{"compound": "boron oxide", "space_group": "Cc, #9", "method": "derived from r2SCAN and from diffusion Monte Carlo on cohesion (with LDA's fixed nodes)", "cohesive energy per unit volume from diffusion Monte Carlo [eV/Å³]": 0.905}